Simulation summary

compound & case & functional & remark & Et − Ev (+1/0), Si [eV] & (+1/0) charge transition level below the CBM of Si [eV] & Fermi level above the amorphous HfO₂ VBM at which charge states +1 and 0 have equal formation energy [eV] & CTL (+1/0) depth below the a-HfO₂ CBM [eV] & Fermi level above the amorphous SiO₂ VBM at which charge states +1 and 0 have equal formation energy [eV] & CTL (+1/0) depth below the a-SiO₂ CBM [eV] \\
\hline
O vacancy near the interface of HfO2/SiO2 on Si(001) (model 2) & 4.6 Å deep in a-HfO₂, measured from interface 3, the 2nd SiO₂/HfO₂ interface, 3-fold Hf-coordinated site & HSE06 & one site in one model; one charge is only metastable; the glass itself may hold the carrier; not converged with the cell's size; this method missed its lab check & 1.33 & -0.20 & 4.41 & 1.15 & 4.91 & 2.56 \\